Computed values

| Formula | System | Theory | Result |
|---|---|---|---|
| ordered WS0.5Se1.5 | two-dimensional (2D) nanosheet | HSE06@PBE | calculated minimum direct band gap 2.186 eV |
| cadmium chromium sulfide thiospinel | +0.5% biaxial strain parallel to (001) | PBE | wavenumber of the lowest-lying optical phonon at the Brillouin zone centre (negative if imaginary) 90.97 cm^-1 |